Relaxed structures from a DFT study of the reaction CO* → C* + O* on Mo(110) precovered with 10.7 F per nm²

They can include metastable forms and reference structures, such as a clean host or a free molecule. Learned potentials proposed many of the starting structures, and made any amorphous part.

A slab (F12Mo64), relaxed in rev-vdW-DF2 with the first 32 atoms held:
76
Lattice="10.9074 0 0 -3.6358 10.2836 0 0 0 22.5" pbc="T T F"
Mo 0 0 6
Mo 2.727 0 6
Mo 5.454 0 6
Mo 8.181 0 6
Mo -0.909 2.571 6
Mo 1.818 2.571 6
Mo 4.545 2.571 6
Mo 7.272 2.571 6
Mo -1.818 5.142 6
Mo 0.909 5.142 6
Mo 3.636 5.142 6
Mo 6.363 5.142 6
Mo -2.727 7.713 6
Mo 0 7.713 6
Mo 2.727 7.713 6
Mo 5.454 7.713 6
Mo 0.909 1.285 8.226
Mo 3.636 1.285 8.226
Mo 6.363 1.285 8.226
Mo 9.089 1.285 8.226
Mo 0 3.856 8.226
Mo 2.727 3.856 8.226
Mo 5.454 3.856 8.226
Mo 8.181 3.856 8.226
Mo -0.909 6.427 8.226
Mo 1.818 6.427 8.226
Mo 4.545 6.427 8.226
Mo 7.272 6.427 8.226
Mo -1.818 8.998 8.226
Mo 0.909 8.998 8.226
Mo 3.636 8.998 8.226
Mo 6.363 8.998 8.226
Mo -1.809 5.128 10.413
Mo 0.922 5.129 10.423
Mo 3.647 5.135 10.439
Mo 2.72 7.701 10.447
Mo 8.172 7.691 10.449
Mo -3.624 10.276 10.419
Mo 1.805 10.282 10.434
Mo -0.89 2.564 10.483
Mo 1.85 2.555 10.509
Mo 4.545 2.573 10.479
Mo 7.271 2.57 10.496
Mo 6.356 5.133 10.464
Mo 0.007 7.702 10.48
Mo 5.471 7.714 10.494
Mo -0.879 10.26 10.535
Mo 4.57 10.274 10.492
Mo 6.368 1.29 12.594
Mo -0.027 3.926 12.631
Mo 2.66 3.882 12.634
Mo 7.432 6.344 12.595
Mo -0.813 6.351 12.573
Mo -1.875 9.044 12.602
Mo 3.577 9.051 12.573
Mo 9.328 1.148 12.665
Mo 0.877 1.219 12.655
Mo 3.832 1.174 12.713
Mo 8.14 3.913 12.656
Mo 5.493 3.958 12.69
Mo 1.944 6.364 12.652
Mo 4.516 6.389 12.655
Mo 6.461 8.92 12.691
Mo 1.082 8.948 12.817
F 7.668 0.449 14.048
F -0.781 7.931 14.035
F 4.771 8.116 14.031
F 3.87 2.925 14.081
F 6.71 2.947 14.095
F 1.204 2.961 14.07
F 9.4 2.96 14.079
F 1.932 0.282 14.174
F 7.251 7.646 14.243
F 5.157 5.303 14.312
F 1.704 7.522 14.349
F 4.504 0.021 14.39
